First-principles data

Crystal	Symmetry	System	Functional	Result
TiTa2Mo(010)	Immm	9.2 Å slab	HSE	computed Eg 0.00 eV
BaAu4Bi	F-43m	Ag_{Au}, 1 in every 16 substituted	HSE	DOS near EF (about ±0.4 eV) 0.262 states/eV per atom